{"formula": "TaNbCSe2", "case": "sheet, two layers, turned 180°, Se over Nb", "xc": "DFT-LDA", "density of electronic states g(E) within roughly 0.2 eV on either side of the Fermi level [states/eV per atom]": 0.229}
{"formula": "tantalum diselenide", "case": "two-dimensional crystal, bilayer, parallel stacking, Se over Se", "xc": "rVV10", "density of electronic states g(E) within roughly 0.2 eV on either side of the Fermi level [states/eV per atom]": 0.594, "bilayer binding energy [J m-2]": 0.335}
{"formula": "nickel(II) telluride", "case": "two-dimensional crystal, bilayer, one layer rotated by 180°, Te over deeper-lying Te", "xc": "vdW-DF2", "density of electronic states g(E) within roughly 0.2 eV on either side of the Fermi level [states/eV per atom]": 0.989, "bilayer binding energy [J m-2]": 0.433}
{"formula": "InSb2Te4", "case": "sheet, two layers, parallel, Te over Sb", "xc": "r2SCAN+D3(BJ)", "remark": "doubtful", "density of electronic states g(E) within roughly 0.2 eV on either side of the Fermi level [states/eV per atom]": 0.462}